{"compound": "trigonal Hf₂ZrTaFe₈ intermetallic", "space_group": "P3m1", "method": "r2SCAN", "n(Hf 5d) per atom summed over filled states": 3.2, "occupied Hf 5d band center relative to the Fermi level [eV]": -2.42, "n(Zr 4d) per atom summed over filled states": 3.2, "occupied Zr 4d band center relative to the Fermi level [eV]": -2.48, "n(Ta 5d) per atom summed over filled states": 4.0, "occupied Ta 5d band center relative to the Fermi level [eV]": -2.45}
{"compound": "rhombohedral Cu₃FeCmTi₃O₁₂", "space_group": "R3̄", "method": "r²SCAN+U", "n(Cu 3d) per atom summed over filled states": 9.2, "mean energy of the filled copper 3d states measured from the valence band edge [eV]": -3.50, "n(Fe 3d) per atom summed over filled states": 5.6, "mean energy of the filled iron 3d states measured from the valence band edge [eV]": -5.80, "per-atom curium 6d orbital population (occupied states)": 1.1, "mean energy of filled Cm 6d states referenced to the top of the valence band [eV]": -3.42}
{"compound": "Co5(P2O7)4", "space_group": "P-1", "method": "r²SCAN+U", "n(Co 3d) per atom summed over filled states": 6.8, "mean energy of the filled cobalt 3d states measured from the valence band edge [eV]": -4.58, "n(P 3p) per atom summed over filled states": 1.1, "mean energy of the filled phosphorus 3p states measured from the valence band edge [eV]": -5.89, "n(O 2p) per atom summed over filled states": 5.0, "mean energy of the filled oxygen 2p states measured from the valence band edge [eV]": -3.57}
{"compound": "tetragonal barium iridium palladium antimonide Ba₂IrPd₃Sb₄", "space_group": "P4̄m2", "method": "r2SCAN", "n(Ba 5p) per atom summed over filled states": 6.0, "occupied Ba 5p band center relative to the Fermi level [eV]": -13.55, "n(Ir 5d) per atom summed over filled states": 8.3, "occupied Ir 5d band center relative to the Fermi level [eV]": -2.37, "n(Pd 4d) per atom summed over filled states": 9.4, "occupied Pd 4d band center relative to the Fermi level [eV]": -3.26}
{"compound": "orthorhombic Y₂PtAu intermetallic", "space_group": "Amm2", "method": "r2SCAN", "n(Y 4d) per atom summed over filled states": 2.0, "occupied Y 4d band center relative to the Fermi level [eV]": -2.54, "n(Pt 5d) per atom summed over filled states": 9.0, "occupied Pt 5d band center relative to the Fermi level [eV]": -3.26, "n(Au 5d) per atom summed over filled states": 9.5, "occupied Au 5d band center relative to the Fermi level [eV]": -5.40}
{"compound": "monoclinic Cu₂Ge₃O₈", "space_group": "C2/m", "method": "r²SCAN+U", "n(O 2p) per atom summed over filled states": 5.0, "mean energy of the filled oxygen 2p states measured from the valence band edge [eV]": -3.12}
{"compound": "cubic Au₂TiIn intermetallic", "space_group": "Fm3̄m", "method": "r2SCAN", "n(Au 5d) per atom summed over filled states": 9.6, "occupied Au 5d band center relative to the Fermi level [eV]": -5.41, "n(Ti 3d) per atom summed over filled states": 2.9, "occupied Ti 3d band center relative to the Fermi level [eV]": -2.06, "n(In 5s) per atom summed over filled states": 1.3, "occupied In 5s band center relative to the Fermi level [eV]": -6.90}
{"compound": "Ti6RuSb2", "space_group": "P-62m", "method": "r2SCAN", "n(Sb 5p) per atom summed over filled states": 3.8, "occupied Sb 5p band center relative to the Fermi level [eV]": -3.90}
{"compound": "triclinic Na₂Cu₂Si₄O₁₁·2H₂O", "space_group": "P1̄", "method": "r²SCAN+U", "n(O 2p) per atom summed over filled states": 5.2, "mean energy of the filled oxygen 2p states measured from the valence band edge [eV]": -3.27}
{"compound": "tetragonal RuIr₂Zn intermetallic", "space_group": "P4/mmm", "method": "r2SCAN", "n(Ru 4d) per atom summed over filled states": 7.1, "occupied Ru 4d band center relative to the Fermi level [eV]": -3.53, "n(Ir 5d) per atom summed over filled states": 8.0, "occupied Ir 5d band center relative to the Fermi level [eV]": -3.35, "n(Zn 3d) per atom summed over filled states": 10, "occupied Zn 3d band center relative to the Fermi level [eV]": -7.41}
{"compound": "orthorhombic strontium arsenide Sr₃As₄", "space_group": "Fdd2", "method": "r²SCAN+rVV10", "n(As 4s) per atom summed over filled states": 1.7, "mean energy of the filled arsenic 4s states measured from the valence band edge [eV]": -10.07, "n(As 4p) per atom summed over filled states": 4.1, "mean energy of the filled arsenic 4p states measured from the valence band edge [eV]": -2.06}
{"compound": "BaLa2VN4", "space_group": "Cmcm", "method": "r2SCAN", "n(V 3d) per atom summed over filled states": 3.2, "occupied V 3d band center relative to the Fermi level [eV]": -4.20, "n(N 2p) per atom summed over filled states": 4.1, "occupied N 2p band center relative to the Fermi level [eV]": -3.58}
{"compound": "SrIr2SnSb", "space_group": "P4/nmm", "method": "r2SCAN", "n(Sb 5s) per atom summed over filled states": 1.6, "occupied Sb 5s band center relative to the Fermi level [eV]": -10.61, "n(Sb 5p) per atom summed over filled states": 3.5, "occupied Sb 5p band center relative to the Fermi level [eV]": -4.43}
{"compound": "tetragonal erbium cobalt germanide ErCo₂Ge₂", "space_group": "I4/mmm", "method": "r2SCAN", "n(Ge 4p) per atom summed over filled states": 3.1, "occupied Ge 4p band center relative to the Fermi level [eV]": -3.70}
{"compound": "orthorhombic cesium yttrium cobalt selenide CsYCoSe₃", "space_group": "Cmcm", "method": "r²SCAN+rVV10", "n(Cs 5p) per atom summed over filled states": 6.0, "mean energy of the filled cesium 5p states measured from the valence band edge [eV]": -8.18, "n(Y 4d) per atom summed over filled states": 1.9, "n(Co 3d) per atom summed over filled states": 7.5, "mean energy of the filled cobalt 3d states measured from the valence band edge [eV]": -2.45, "n(Se 4p) per atom summed over filled states": 4.9}
{"compound": "tetragonal LaMgFeAl₂ intermetallic", "space_group": "P4/mmm", "method": "r2SCAN", "n(Al 3p) per atom summed over filled states": 2.3, "occupied Al 3p band center relative to the Fermi level [eV]": -2.45}
{"compound": "PtZn4", "space_group": "Im-3m", "method": "r2SCAN", "n(Pt 5d) per atom summed over filled states": 9.4, "occupied Pt 5d band center relative to the Fermi level [eV]": -3.95, "n(Zn 3d) per atom summed over filled states": 10, "occupied Zn 3d band center relative to the Fermi level [eV]": -7.23}
{"compound": "trigonal barium strontium magnesium chloride BaSrMgCl₆", "space_group": "P3̄1c", "method": "r²SCAN+rVV10", "n(Ba 5p) per atom summed over filled states": 6.0, "mean energy of the filled barium 5p states measured from the valence band edge [eV]": -10.40, "n(Cl 3p) per atom summed over filled states": 5.8, "mean energy of the filled chlorine 3p states measured from the valence band edge [eV]": -1.00}
{"compound": "monoclinic GeKO₅Pu", "space_group": "C2/c", "method": "r²SCAN+U", "n(Ge 4s) per atom summed over filled states": 0.6, "mean energy of the filled germanium 4s states measured from the valence band edge [eV]": -7.03, "n(Ge 4p) per atom summed over filled states": 0.9, "mean energy of the filled germanium 4p states measured from the valence band edge [eV]": -3.96, "n(O 2p) per atom summed over filled states": 4.8, "mean energy of the filled oxygen 2p states measured from the valence band edge [eV]": -2.32}
{"compound": "tetragonal Ti₂NbGa intermetallic", "space_group": "P4/mmm", "method": "r2SCAN", "n(Ga 4p) per atom summed over filled states": 2.6, "occupied Ga 4p band center relative to the Fermi level [eV]": -2.51}
{"compound": "orthorhombic lead cerium sulfide Pb₂CeS₄", "space_group": "Pbam", "method": "r²SCAN+rVV10", "n(Pb 6s) per atom summed over filled states": 1.9, "mean energy of the filled lead 6s states measured from the valence band edge [eV]": -6.81, "n(Pb 6p) per atom summed over filled states": 1.5, "n(Ce 5d) per atom summed over filled states": 2.1, "n(Ce 4f) per atom summed over filled states": 1.0, "mean energy of the filled cerium 4f states measured from the valence band edge [eV]": -1.14}
{"compound": "Mn2Co2RhIrAl2", "space_group": "P-4m2", "method": "r2SCAN", "n(Mn 3d) per atom summed over filled states": 5.6, "occupied Mn 3d band center relative to the Fermi level [eV]": -2.29, "n(Co 3d) per atom summed over filled states": 7.9, "occupied Co 3d band center relative to the Fermi level [eV]": -1.55, "n(Rh 4d) per atom summed over filled states": 8.5, "occupied Rh 4d band center relative to the Fermi level [eV]": -2.88}
{"compound": "trigonal cesium plutonium tin chloride CsPuSnCl₆", "space_group": "P312", "method": "r²SCAN+U", "n(Cs 5p) per atom summed over filled states": 6.0, "mean energy of the filled cesium 5p states measured from the valence band edge [eV]": -7.47, "n(Pu 6d) per atom summed over filled states": 1.7, "n(Pu 5f) per atom summed over filled states": 5.2, "mean energy of the filled plutonium 5f states measured from the valence band edge [eV]": -0.54, "n(Sn 5s) per atom summed over filled states": 2.0}
{"compound": "monoclinic AgAu₂Sn₄ intermetallic", "space_group": "C2/m", "method": "r2SCAN", "n(Ag 4d) per atom summed over filled states": 9.7, "occupied Ag 4d band center relative to the Fermi level [eV]": -5.53, "n(Au 5d) per atom summed over filled states": 9.6, "occupied Au 5d band center relative to the Fermi level [eV]": -5.20, "n(Sn 5s) per atom summed over filled states": 1.7, "occupied Sn 5s band center relative to the Fermi level [eV]": -7.05}